Computed values

Mg2Zn6SeSTe6 in Cm (on the lattice of Cd2Zn6SeSTe6) was studied in r2SCAN meta-GGA, where its directionally averaged hole effective mass (harmonic mean) equals 0.284 m_0.
BeCd4S5 in I-4 (+2.25% biaxial strain in the (001) plane) was studied in HSE06 hybrid DFT, where its electron band mass equals 0.20 m_0.